Simulation summary

Ba₂OsInO₆ (No. 225) by HSEsol (remark: not the ground state) => lowest q = 0 optical phonon frequency ν_opt (minus sign if imaginary) 62.00 cm⁻¹
Fe₆Al₃VSi₂ (No. 65) by r2SCAN meta-GGA => lattice parameter along the a axis 3.944 angstrom, lattice constant b 11.83 angstrom, length of lattice vector c 5.638 angstrom, crystal density 6.605 g/cc, average nearest-neighbor distance 2.392 angstrom, d_min(Al–first shell) 2.445 angstrom
Ti₃Mn₂Fe (No. 123) by r2SCAN meta-GGA (remark: doubtful) => density of states within about 0.2 eV of the Fermi energy 0.750 states/eV per atom, spin polarization around the Fermi energy -53.95 %, VRH shear modulus G 67.92 GPa, E_Hill 152.4 GPa, second-order elastic constant C11 179.7 GPa, second-order elastic constant C12 4.69 GPa
Ag3SbO4 (P-43n), +2% uniaxial strain along [110], other dimensions held by r2SCAN meta-GGA => calculated band gap 0.00 eV
In₃B₂As₅ (No. 44) by DFT-LDA => enthalpy of formation 0.07 eV/atom
Pb₂HfTiO₆ (No. 44), at 12 GPa by HISS+SOC => calculated band gap 3.35 eV
TaIr (No. 62) by r2SCAN meta-GGA => electrical resistivity at 300 K 50.8 μΩ-cm
ScNi4Au (F-43m), +2.4% uniaxial strain along [111] by r2SCAN meta-GGA (remark: without LO-TO splitting) => ω_max(Γ) 354 cm⁻¹
BaCa₂Bi₂ (No. 164) by DFT (PBEsol) => volume 39.3 Å3/atom
Cs₂TiSe₃ (No. 63), in the unit cell of Cs₂ZrSe₃ by MACE-MPA-0+D3(BJ) (machine-learned potential) => lowest q = 0 optical phonon frequency ν_opt (minus sign if imaginary) 19.10 cm⁻¹
Be₂SnPbPAs₃ (No. 1) by MACE-MPA-0 (machine-learned potential) => enthalpy of formation -0.11 eV/atom
CsHS (P21/m), -1% biaxial strain in the (010) plane by DD-RSH-CAM => calculated band gap 6.03 eV
K4SnPbSe2Te2 (Pm) by rev-vdW-DF2 => electron effective mass m* 0.35 mₑ
Sc₂AgZn (No. 123) by DFT (PBEsol) => product of resistivity and electron mean free path, averaged over directions 14.27 10⁻¹⁶ Ω m², ρλ perpendicular to the c-axis 12.11 10⁻¹⁶ Ω m², ρλ along the c-axis 22.21 10⁻¹⁶ Ω m², isotropic Poisson ratio (VRH) 0.293, speed of sound (longitudinal, polycrystalline) 4.944 km s⁻¹, polycrystalline shear wave velocity 2.675 km s⁻¹
Nb₄Si₃GeS₄ (No. 121) by r2SCAN+D3(BJ) (remark: without LO-TO splitting) => ω_max(Γ) 473 cm⁻¹
TaNb2N3 (Cm) by HSE06 hybrid DFT => density of states within about 0.2 eV of the Fermi energy 0.027 states/eV per atom